When scission of surface-bound CH2CN into surface-bound CH2 and CN on the Ni/Si termination of NiSi(111) is calculated with rev-vdW-DF2, the C···C distance in the TS, breaking bond is 2.08 Å, the magnitude of the TS imaginary frequency with the slab atoms held fixed is 288 cm⁻¹, the net adsorbate charge at the transition state from Bader analysis is -2.56 e and the ΔE_ZPE‡ for the forward reaction is -0.08 eV.
When the reaction CHCHCHCHCCHC* → CHCHCCHC* + C2H2* on Rh(111) is calculated with rev-vdW-DF2, the C···C distance in the TS, breaking bond is 1.99 Å, the magnitude of the TS imaginary frequency with the slab atoms held fixed is 485 cm⁻¹, the net adsorbate charge at the transition state from Bader analysis is -0.86 e and the ΔE_ZPE‡ for the forward reaction is -0.07 eV.
When C2* → 2 C* on the Hf/N-terminated HfN(100) surface is calculated with rev-vdW-DF2 (remark: the program warned about an electronic state), the C···C distance in the TS, breaking bond is 2.41 Å, the magnitude of the TS imaginary frequency with the slab atoms held fixed is 319 cm⁻¹, the net adsorbate charge at the transition state from Bader analysis is -1.49 e and the ΔE_ZPE‡ for the forward reaction is -0.05 eV.
We ran rev-vdW-DF2 on scission of surface-bound CCCCC into surface-bound CCC and C2 on the Al/Ni termination of NiAl(110) and found that its C···C distance in the TS, breaking bond is 2.00 Å, its magnitude of the TS imaginary frequency with the slab atoms held fixed is 457 cm⁻¹, its net adsorbate charge at the transition state from Bader analysis is -3.60 e and its ΔE_ZPE‡ for the forward reaction is -0.02 eV.
We ran rev-vdW-DF2 on ring cleavage of surface-bound cyclo[C(CHC)CCCHCHCH] to give the open-chain species CCHCHCHC(C)CHC* on Ru(10-11) (remark: the barrier may be far too high, as the path may not begin at the reactant's lowest pose) and found that its C···C distance in the TS, breaking bond is 2.37 Å, its magnitude of the TS imaginary frequency with the slab atoms held fixed is 87 cm⁻¹, its net adsorbate charge at the transition state from Bader analysis is -1.35 e and its ΔE_ZPE‡ for the forward reaction is -0.06 eV.
We ran rev-vdW-DF2 on CCCH2CHO(ads) → CH2CHO(ads) + C2(ads) on W(110) and found that its C···C distance in the TS, breaking bond is 2.04 Å, its magnitude of the TS imaginary frequency with the slab atoms held fixed is 289 cm⁻¹, its net adsorbate charge at the transition state from Bader analysis is -2.28 e and its ΔE_ZPE‡ for the forward reaction is -0.08 eV.
When the reaction cyclo[CH2CHCHCHCHCH]* → CH2CHCHCHCHCH* on Cu(111) is calculated with rev-vdW-DF2, the C···C distance in the TS, breaking bond is 2.25 Å, the magnitude of the TS imaginary frequency with the slab atoms held fixed is 380 cm⁻¹, the net adsorbate charge at the transition state from Bader analysis is -0.60 e and the ΔE_ZPE‡ for the forward reaction is -0.13 eV.
We ran rev-vdW-DF2 on *CH2C → *CH2 + *C on δ-Ni2Si(100) (Ni-terminated, cell axes b < a < c) and found that its C···C distance in the TS, breaking bond is 2.05 Å, its magnitude of the TS imaginary frequency with the slab atoms held fixed is 272 cm⁻¹, its net adsorbate charge at the transition state from Bader analysis is -1.50 e and its ΔE_ZPE‡ for the forward reaction is -0.06 eV.
When CCHCHCCHCC(ads) → CCHCHC(ads) + CHCC(ads) on Mo(110) is calculated with rev-vdW-DF2, the C···C distance in the TS, breaking bond is 2.06 Å, the magnitude of the TS imaginary frequency with the slab atoms held fixed is 209 cm⁻¹, the net adsorbate charge at the transition state from Bader analysis is -3.26 e and the ΔE_ZPE‡ for the forward reaction is -0.12 eV.
We ran rev-vdW-DF2 on CNC(CH2)NC(ads) → CNCNC(ads) + CH2(ads) on Ni(111) and found that its C···C distance in the TS, breaking bond is 2.07 Å, its magnitude of the TS imaginary frequency with the slab atoms held fixed is 383 cm⁻¹, its net adsorbate charge at the transition state from Bader analysis is -1.33 e and its ΔE_ZPE‡ for the forward reaction is -0.17 eV.
When the reaction CHCHCHCH* → CHCHCH* + CH* on N/Ti-terminated TiN(100) is calculated with rev-vdW-DF2, the C···C distance in the TS, breaking bond is 2.29 Å, the magnitude of the TS imaginary frequency with the slab atoms held fixed is 172 cm⁻¹, the net adsorbate charge at the transition state from Bader analysis is -0.47 e and the ΔE_ZPE‡ for the forward reaction is -0.04 eV.
When scission of surface-bound CH2CCH into surface-bound CH2C and CH on the Al/Sc termination of Al3Sc(111) is calculated with rev-vdW-DF2, the C···C distance in the TS, breaking bond is 2.11 Å, the magnitude of the TS imaginary frequency with the slab atoms held fixed is 359 cm⁻¹, the net adsorbate charge at the transition state from Bader analysis is -2.96 e and the ΔE_ZPE‡ for the forward reaction is -0.08 eV.
We ran rev-vdW-DF2 on the reaction cyclo[CCCHCHCH]* → CCHCHCHC* on Si/Ti-terminated C54-TiSi2(131) (axes a < b < c) and found that its C···C distance in the TS, breaking bond is 2.03 Å, its magnitude of the TS imaginary frequency with the slab atoms held fixed is 370 cm⁻¹, its net adsorbate charge at the transition state from Bader analysis is -2.44 e and its ΔE_ZPE‡ for the forward reaction is -0.10 eV.
We ran rev-vdW-DF2 on the reaction ring-C6* → chain-C6* on Al/Ir-terminated IrAl(110) (chain-C6: a chain of bare carbon atoms, ring-C6: a ring of bare carbon atoms) and found that its C···C distance in the TS, breaking bond is 2.07 Å, its magnitude of the TS imaginary frequency with the slab atoms held fixed is 392 cm⁻¹, its net adsorbate charge at the transition state from Bader analysis is -2.52 e and its ΔE_ZPE‡ for the forward reaction is -0.04 eV.
We ran rev-vdW-DF2 on the elementary step CH3C(C)O* + * → CH3CO* + C* on Ir(111) and found that its C···C distance in the TS, breaking bond is 1.96 Å, its magnitude of the TS imaginary frequency with the slab atoms held fixed is 340 cm⁻¹, its net adsorbate charge at the transition state from Bader analysis is -0.61 e and its ΔE_ZPE‡ for the forward reaction is -0.04 eV.
When C2H5* → CH3* + CH2* on Si-terminated NiSi2(111) is calculated with rev-vdW-DF2, the C···C distance in the TS, breaking bond is 2.15 Å, the magnitude of the TS imaginary frequency with the slab atoms held fixed is 499 cm⁻¹, the net adsorbate charge at the transition state from Bader analysis is -0.76 e and the ΔE_ZPE‡ for the forward reaction is -0.12 eV.
We ran rev-vdW-DF2 on the CHCHCHCHCCCHCH* → CHCHCCCHCH* + C2H2* reaction on silicon-terminated IrSi(011) (axes b < a < c) and found that its C···C distance in the TS, breaking bond is 2.07 Å, its magnitude of the TS imaginary frequency with the slab atoms held fixed is 419 cm⁻¹, its net adsorbate charge at the transition state from Bader analysis is -2.35 e and its ΔE_ZPE‡ for the forward reaction is -0.08 eV.
When splitting off of C from adsorbed CCCC, leaving adsorbed CCC, on Si-terminated tetragonal WSi2(112) is calculated with rev-vdW-DF2 (remark: the surface itself rearranges; the barrier may be too low, as DFT didn't follow the whole path; the barrier may be far too high, as the path may not begin at the reactant's lowest pose), the C···C distance in the TS, breaking bond is 2.17 Å, the magnitude of the TS imaginary frequency with the slab atoms held fixed is 151 cm⁻¹, the net adsorbate charge at the transition state from Bader analysis is -4.06 e and the ΔE_ZPE‡ for the forward reaction is -0.09 eV.
When the dissociation step *CHC → *CH + *C on the Si-terminated (110) facet of Mo3Si is calculated with rev-vdW-DF2, the C···C distance in the TS, breaking bond is 2.11 Å, the magnitude of the TS imaginary frequency with the slab atoms held fixed is 398 cm⁻¹, the net adsorbate charge at the transition state from Bader analysis is -2.04 e and the ΔE_ZPE‡ for the forward reaction is -0.08 eV.
When the reaction C2H6* → 2 CH3* on Ru/Si-terminated CsCl-type RuSi(110) is calculated with rev-vdW-DF2, the C···C distance in the TS, breaking bond is 1.96 Å, the magnitude of the TS imaginary frequency with the slab atoms held fixed is 533 cm⁻¹, the net adsorbate charge at the transition state from Bader analysis is -0.13 e and the ΔE_ZPE‡ for the forward reaction is -0.11 eV.
When CCCC* → 2 C2* on Si-terminated TaSi2(10-12) is calculated with rev-vdW-DF2, the C···C distance in the TS, breaking bond is 2.32 Å, the magnitude of the TS imaginary frequency with the slab atoms held fixed is 324 cm⁻¹, the net adsorbate charge at the transition state from Bader analysis is -4.38 e and the ΔE_ZPE‡ for the forward reaction is -0.08 eV.
We ran rev-vdW-DF2 on CHCHCHCHCHC* → CHCHCH* + CHCHC* on Si-terminated tetragonal MoSi2(112) and found that its C···C distance in the TS, breaking bond is 2.09 Å, its magnitude of the TS imaginary frequency with the slab atoms held fixed is 463 cm⁻¹, its net adsorbate charge at the transition state from Bader analysis is -3.41 e and its ΔE_ZPE‡ for the forward reaction is -0.13 eV.
When the reaction C2H6* → 2 CH3* on Al-terminated RuAl(100) is calculated with rev-vdW-DF2, the C···C distance in the TS, breaking bond is 2.35 Å, the magnitude of the TS imaginary frequency with the slab atoms held fixed is 618 cm⁻¹, the net adsorbate charge at the transition state from Bader analysis is -0.50 e and the ΔE_ZPE‡ for the forward reaction is -0.17 eV.
We ran rev-vdW-DF2 on the reaction CHCCHCHC* → CCHCHC* + CH* on Co(0001) and found that its C···C distance in the TS, breaking bond is 1.89 Å, its magnitude of the TS imaginary frequency with the slab atoms held fixed is 453 cm⁻¹, its net adsorbate charge at the transition state from Bader analysis is -1.34 e and its ΔE_ZPE‡ for the forward reaction is -0.07 eV.